DFT results

Task: estimate the r2SCAN meta-GGA result for Hf4IrSi (space group P4/mcc, #124).
Answer: hafnium 5d density of states at the Fermi energy per eV per hafnium atom 1.29, iridium 5d density of states at the Fermi energy per eV per iridium atom 0.49 and silicon 3p density of states at the Fermi energy per eV per silicon atom 0.18

Q: What does r2SCAN+U+rVV10 give for W2NCl8 (space group P-1, #2)?
A: The B/G is 1.62, the compressional wave velocity is 2.56 km/s, the vt is 1.49 km/s, the mean sound velocity vm is 1.65 km/s, the T_Debye is 170 K and the minimal lattice thermal conductivity (k_min) is 0.37 W/(m K).

Q: What does r2SCAN meta-GGA give for La2RuB10 (space group Pbam)?
A: The average La Bader charge is 1.76 e, the average Ru Bader charge is -0.18 e and the average B Bader charge is -0.34 e.

Q: What does r2SCAN+U shifted to the HSE06 gap give for Zn3FeInO6 (space group R3m, #160)?
A: The ordinary refractive index at 589 nm is 2.07 and the refractive index along the c axis at 589 nm is 2.10.

Task: estimate the r2SCAN meta-GGA result for CeNiAsH2 (space group P63/mmc, #194).
Answer: formation energy per atom -0.8 eV/atom

Task: estimate the r2SCAN+U+rVV10 result for CsCuMnBr6 (space group P1, #1).
Answer: formation energy per atom -1.0 eV/atom

Q: What does r2SCAN+U give for TlFeMo2O8 (space group Pnma)?
A: The number of 6s electrons per thallium atom in filled states is 1.9, the Tl 6s-band center vs. VBM (occupied states) is -1.91 eV, the number of 6p electrons per thallium atom in filled states is 0.4, the Tl 6p-band center vs. VBM (occupied states) is -2.42 eV, the number of 3d electrons per iron atom in filled states is 5.5 and the Fe 3d-band center vs. VBM (occupied states) is -5.51 eV.

Task: estimate the r2SCAN+U result for FeVO4·H2O (space group P-1, #2).
Answer: conduction-band effective mass at 12° from [011] 11 m_0 and conduction-band effective mass at 3° from [01−1] 15 m_0

Q: What does r2SCAN+rVV10 give for C12H12Br4N2O4 (space group C2/c, #15)?
A: The valence-band separation Ev1 − Ev2 is 0.03 eV.

Task: estimate the HSE06 hybrid DFT result for AuS2Br2 (space group P-1, #2).
Answer: computed Eg 1.2 eV

Task: estimate the r2SCAN meta-GGA result for Sm2Tl (space group Pmmn, #59).
Answer: elastic tensor component C11 88.8 GPa, elastic tensor component C12 23.8 GPa, elastic tensor component C13 54.6 GPa, elastic tensor component C22 93.7 GPa, elastic tensor component C23 26.1 GPa and elastic tensor component C33 95.0 GPa

Q: What does r2SCAN meta-GGA give for Pd2Ag2Au7 (space group Immm, #71)?
A: The formation energy per atom is 0.0 eV/atom.

Task: estimate the r2SCAN+rVV10 result for C12H8N2O4S2 (space group C2/c, #15).
Answer: electric field gradient Vzz at N -2.41 ×10²¹ V/m², electric field gradient asymmetry η at the nitrogen nucleus 0.16, magnitude of the N quadrupole coupling constant 1.19 MHz, highest N NQR frequency 0.940 MHz, electric field gradient Vzz at S -24.8 ×10²¹ V/m² and electric field gradient asymmetry η at the sulfur nucleus 0.80

Q: What does r2SCAN+rVV10 give for thallium triiodide (space group R-3m, #166)?
A: The electron effective mass in the ab plane is 0.97 m_0 and the electron effective mass along c is 0.15 m_0.

Q: What does r2SCAN meta-GGA give for Y5Rh2Ge (space group I4/mcm, #140)?
A: The dNN(Y–Rh) is 2.87 Å and the dNN(Y–Ge) is 3.21 Å.

Q: What does r2SCAN meta-GGA give for BaMnGe2S6 (space group C2/c)?
A: The hole eff. mass (18° from a) is 1.8 m_0, the hole effective mass at 18° from the normal to the ab plane is 3.4 m_0 and the hole mass along the b-axis is 5.0 m_0.

Q: What does r2SCAN meta-GGA give for Zr5TiRu4 (space group P4/mmm)?
A: The ρλ along the worst axis is 37.8 ×10⁻¹⁶ Ω m².

Q: What does r2SCAN meta-GGA give for DyAlGe (space group Cmcm)?
A: The B0 is 90 GPa.

Task: estimate the r2SCAN meta-GGA result for Ca2Ni2Au (space group Immm).
Answer: unscreened Drude plasma frequency ħω_p 3.86 eV, lowest of the three principal unscreened plasma energies 3.48 eV, lowest plasmon frequency 8.95 eV, plasmonic FOM (−Re ε/Im ε) at 633 nm 0.03, opaque-surface solar absorptance α_sol 44 % and fraction of daylight transmitted by a 10-nm-thick film 30 %

Q: What does HSE06 hybrid DFT give for CaMgAsBr (space group R-3m)?
A: The computed direct band gap is 3.28 eV and the computed band gap including spin-orbit coupling is 2.52 eV.

Q: What does r2SCAN+rVV10 give for LaBiCl6 (space group C2/m, #12)?
A: The number of 5d electrons per lanthanum atom in filled states is 1.5, the number of 4f electrons per lanthanum atom in filled states is 0.2, the La 4f-band center vs. VBM (occupied states) is -1.11 eV, the number of 6s electrons per bismuth atom in filled states is 2.0, the Bi 6s-band center vs. VBM (occupied states) is -8.69 eV and the number of 6p electrons per bismuth atom in filled states is 1.8.

Task: estimate the r2SCAN meta-GGA result for Yb4As3 (space group I-43d, #220).
Answer: net magnetization 0.1 Bohr magnetons per atom

Task: estimate the r2SCAN meta-GGA result for Sr3(BO3)2 (space group R-3c).
Answer: number of 2p electrons per boron atom in filled states 1.0, B 2p-band center vs. VBM (occupied states) -3.73 eV, number of 2p electrons per oxygen atom in filled states 5.1 and O 2p-band center vs. VBM (occupied states) -2.02 eV

Task: estimate the r2SCAN+rVV10 result for Cs3ZnCl5 (space group I4/mcm, #140).
Answer: B/G 1.74, compressional wave velocity 2.87 km/s, vt 1.64 km/s, mean sound velocity vm 1.82 km/s, T_Debye 169 K and minimal lattice thermal conductivity (k_min) 0.33 W/(m K)